Computed values

Formula	Symmetry	Method	Longest Zn–X distance (X = first-shell neighbor) [Å]
Mg2Zn2S2SeTe	P1	PBE	2.645